According to PBE+D3(BJ), NaSbTe$_{2}$ (#166) (+3.6% uniaxial strain along [0001]) has a mean electron mass of 0.13 electron masses.